Simulation summary

We ran GGA-PBEsol on a neutral Y vacancy in Y2ZnIn (Fm-3m) (32-atom cell, from the pure elements) and found that its formation energy is 2.14 eV.
When a neutral Ta interstitial in Zr2TaSe5Te (P1) (36-atom cell, from the pure elements) is calculated with r2SCAN+D3(BJ), the formation energy is 0.46 eV.
We ran r²SCAN on a neutral H interstitial in Sc3Ru3Ge2Si (P-62m) (27-atom cell, from the pure elements) and found that its formation energy is 0.12 eV.
When a neutral K interstitial in KMnSbI6 (P312) (27-atom cell, from the pure elements) is calculated with r²SCAN (remark: doubtful: it includes the strain energy of another functional's geometry), the formation energy is -0.89 eV.
When a neutral Te-on-Se antisite (site 3 of 8) in Hf4ZrSe8Te2 (P3m1) (45-atom cell, from the pure elements) is calculated with rVV10, the formation energy is 0.78 eV.
When Te_{Sn}[0] in SnGeTe3 (P-31m) (pure-element reservoirs, 30-atom supercell) is calculated with MS-PBEl (remark: doubtful: it includes the strain energy of another functional's geometry), the formation energy is 0.83 eV.
When Vac_{Al}[0] (site 3 of 3) in InGa2Al3P6 (P3m1) (pure-element reservoirs, 48-atom supercell) is calculated with SevenNet-l3i5 (machine-learned potential), the formation energy is 3.73 eV.
We ran GGA-PBEsol on a neutral Al vacancy in NiAl (I41/amd) (36-atom cell, Ni-rich) and found that its formation energy is 1.11 eV.
We ran r²SCAN on C_{i}[0] in CrIrPt2 (P4/mmm) (pure-element reservoirs, 32-atom supercell) (remark: doubtful: it includes the strain energy of another functional's geometry) and found that its formation energy is 2.17 eV.
We ran r2SCAN+rVV10 on Al_{Ti}[0] in Ti3Ir2NiAl3 (P-62m) (pure-element reservoirs, 27-atom supercell) and found that its formation energy is 0.59 eV.
We ran PET-OMat-S (machine-learned potential) on Vac_{Ru}[0] (next to 8 Al, 1 Co and 5 Ru) in NbRu3Co2Al4 (P4mm) (pure-element reservoirs, 40-atom supercell) and found that its formation energy is 1.52 eV.
When In_{As}[0] in InAlAsSb (Pmmn) (pure-element reservoirs, 32-atom supercell) is calculated with MS-PBEl (remark: doubtful: it includes the strain energy of another functional's geometry), the formation energy is 0.19 eV.
We ran HSE on Ta_{Pt}[0] (site 4 of 4) in Y2TaPt9 (P4/mmm) (pure-element reservoirs, 24-atom supercell) (remark: doubtful: it includes the strain energy of another functional's geometry) and found that its formation energy is 1.66 eV.
We ran GGA-PBEsol on Sb_{Ga}[0] in GaAl3Sb4 (P3m1) (pure-element reservoirs, 32-atom supercell) and found that its formation energy is 1.42 eV.
We ran LDA on Vac_{Se}[0] (site 2 of 2) in Nb2WSe2Te4 (P3m1) (pure-element reservoirs, 36-atom supercell) (remark: doubtful: it includes the strain energy of another functional's geometry) and found that its formation energy is 4.12 eV.
When Vac_{Ni}[0] (site 1 of 5) in FePt3Ni8 (P2/m) (pure-element reservoirs, 24-atom supercell) is calculated with r²SCAN, the formation energy is 1.49 eV.
When Ca_{Ag}[0] (next to 5 Ag, 3 Ca and 4 Zn) in Ca2Ag5Zn5 (Pmmm) (pure-element reservoirs, 24-atom supercell) is calculated with r²SCAN, the formation energy is 0.86 eV.
We ran SCAN+rVV10 on Ga_{Al}[0] (site 2 of 5) in GaAl5As3Sb3 (Cm) (pure-element reservoirs, 24-atom supercell) (remark: doubtful: it includes the strain energy of another functional's geometry) and found that its formation energy is 0.09 eV.
When Vac_{Pd}[0] (next to 12 Pd) in Pd7Ni (Fm-3m) (32-atom host supercell, Ni-rich regime) is calculated with GGA-PBEsol, the formation energy is 1.42 eV.
When Vac_{Ca}[0] (2-fold site) in Ca4Ir (Pm-3m) (40-atom host supercell, Ca-rich regime) is calculated with PET-OMAD-S (machine-learned potential), the formation energy is -0.27 eV.
We ran r2SCAN+SOC on Vac_{Nb}[0] in NbWO4 (I41md) (pure-element reservoirs, 36-atom supercell) (remark: doubtful: it includes the strain energy of another functional's geometry) and found that its formation energy is 3.54 eV.
When Al_{Ir}[0] in IrCoNi2Al4 (I4mm) (pure-element reservoirs, 32-atom supercell) is calculated with mBEEF (remark: doubtful: it includes the strain energy of another functional's geometry), the formation energy is 2.46 eV.
When a neutral Ni vacancy (next to 4 Si) in PtNi3Si5 (P3m1) (36-atom cell, from the pure elements) is calculated with r2SCAN+rVV10, the formation energy is 0.65 eV.
When a neutral I vacancy in CoTeI (Pmmn) (24-atom cell, from the pure elements) is calculated with r2SCAN+rVV10, the formation energy is 2.22 eV.
We ran GGA-PBEsol on Vac_{In}[0] (4-fold site) in Ba2ZnIn3Ga4 (P-4m2) (pure-element reservoirs, 30-atom supercell) and found that its formation energy is 1.18 eV.
We ran r2SCAN+SOC on Zr_{i}[0] in ScZr4N (P-1) (pure-element reservoirs, 36-atom supercell) (remark: doubtful: it includes the strain energy of another functional's geometry) and found that its formation energy is 2.70 eV.
We ran r2SCAN+D3(BJ)-ATM on Ag_{In}[0] (next to 9 Ag and 3 In) in Ag5In4 (P-1) (36-atom host supercell, In-rich regime) (remark: doubtful: it includes the strain energy of another functional's geometry) and found that its formation energy is 0.07 eV.
When Vac_{Rh}[0] in RhPt2 (I4/mmm) (27-atom host supercell, Pt-rich regime) is calculated with GGA-PBEsol, the formation energy is 0.94 eV.
When Vac_{O}[0] in Hg2NiTeO6 (R-3) (pure-element reservoirs, 40-atom supercell) is calculated with r2SCAN+rVV10 (remark: not the ground state; doubtful: it includes the strain energy of another functional's geometry), the formation energy is 2.63 eV.
We ran HSE on Vac_{Si}[0] in MgScAu2Si2 (P-6m2) (pure-element reservoirs, 24-atom supercell) (remark: doubtful: it includes the strain energy of another functional's geometry) and found that its formation energy is 1.88 eV.
We ran MACE-MPA-0 (machine-learned potential) on Vac_{C}[0] (next to 2 Ta and 4 Ti) in TaTi3C4 (Cmmm) (pure-element reservoirs, 32-atom supercell) and found that its formation energy is 0.84 eV.
When As_{Ga}[0] (site 4 of 6) in Ga3P2As (P3m1) (pure-element reservoirs, 48-atom supercell) is calculated with AM05 (remark: doubtful: it includes the strain energy of another functional's geometry), the formation energy is 2.11 eV.